According to r2SCAN, K2TlAgF4 [P4/mmm] has a theoretical Eg^dir of 3.37 eV.
According to PBEsol, from the optical spectrum, ZnSc2Te5 [P3m1] (wavelength: 1550, thickness: 10) has a plasma frequency of the Drude term of 3.14 eV.
At the r2SCAN level, Zr6OsSb2 [P-62m] shows a net spin moment of 0.0 μ_B/atom.
According to r2SCAN, CaBiS2I [C2/m] has a largest principal effective mass of holes of 3.71 mₑ, an energy separation between the highest and second-highest valence bands at the VBM k-point of 0.28 eV, a minimum energy separation to the next conduction band for states near the CBM of 0.64 eV, a minimum splitting between the top two valence bands near the VBM of 0.16 eV and a r2SCAN mean in-plane electron effective mass me* of 0.32 mₑ.
According to r2SCAN+rVV10, RbIn4BrCl4 [P4] has a theoretical density of 4.41 g/cm3, an E_compound − E_competing phases of 68 meV per atom and a cohesive energy of the solid of 2.98 eV atom⁻¹.
At the HSE06 with spin-orbit coupling level, La2Bi3Te3I9 [P31m] shows a CBM Rashba splitting coefficient calculated with HSE06 of 2.09 eV Å, a HSE06 single-axis weight of the spin polarisation at the bottom of the conduction band of 50 %, an overall single-axis fraction of the CBM spin texture (HSE06) of 50 %, a valley splitting energy at the top of the valence band with the HSE06 hybrid functional of 0.000 meV and a direct–fundamental bandgap difference ΔEg in HSE06 with SOC of 0.03 eV.
According to r2SCAN, BaPt2Zn3In6 [P6/mmm] has a net spin moment of 0.0 μ_B/atom.
At the r2SCAN level, mullite-type Bi2Al4O9 shows a largest principal effective mass of holes of 5.29 mₑ, an energy separation between the highest and second-highest valence bands at the VBM k-point of 0.28 eV, a minimum energy separation to the next conduction band for states near the CBM of 0.86 eV, a minimum splitting between the top two valence bands near the VBM of 0.06 eV, a magnitude of the exchange splitting of the conduction band edge of 0.00 eV and a magnitude of the exchange splitting of the valence band edge of 0.00 eV.
At the r2SCAN level, 2H-LiNbSe2 [P6_3/mmc] shows an electron effective mass of 0.59 mₑ.
At the the Bethe-Salpeter equation (on r2SCAN's bands) level, MgP2H2F10 [P-1] (gap: G0W0) shows a lowest singlet exciton binding energy from the Bethe–Salpeter equation of 3.049 eV, an energy of the first bright exciton relative to the lowest singlet exciton of 0.000 meV, an energy spacing from the lowest singlet exciton (S1) to the first nondark one of 0.000 meV, a total oscillator strength density of the lowest-lying bright exciton of 2.24 per nm³, a f_osc (first bright exciton, optimal polarization) of 6.7 per nm³ and a singlet–triplet exchange splitting of the lowest exciton of 933.3 meV.
According to r2SCAN, ZrPtGa [P-62m] has a theoretical density of 11.20 g/cm3, an E_compound − E_competing phases of 9 meV per atom, a cohesive energy of the solid of 5.81 eV atom⁻¹ and a N(EF) of 0.21 per eV per atom.
At the r2SCAN level, La2Al [P6_3/mmc] shows a volume of 31 A^3/atom.